Simulation summary

- monoclinic ZrO2 (P21/c), Hf on Zr's site next to Ti on Zr's site, charge -2, spin 1, about C1 symmetry, nucleus: Zr with 7 O at 1.98 to 2.32 Å, 3.93 Å from the atom with the most spin: DD-PBE0 on HSE06 geometries (remark: hardly checked against measurements for such a metal; the isotropic part is numerically unsure by about 3 MHz; the isotropic part lacks core polarization) isotropic ⁹¹Zr hyperfine coupling a 1.46 MHz